Simulation summary

crystal, symmetry, theory, computed bandgap [eV]
orthorhombic Y3SbS6, Cmc2_1, DFT-HSE06, 1.64
monoclinic Li3Gd(BO3)2, P2_1/c, DFT-r2SCAN, 4.86
Np2O2IBr, P4mm, r²SCAN+rVV10, 0.98
monoclinic KLaPdO3, C2/m, GW (G0W0@r²SCAN), 2.23
rhombohedral TiGeO3, R-3, DFT-HSE06, 1.84
trigonal TiSnGeO6, P-31c, DFT-r2SCAN, 2.92
Ba2PtSi, Amm2, DFT-HSE06, 0.00
tetragonal Sr2GdRuO6, I4/m, DFT-r2SCAN, 1.04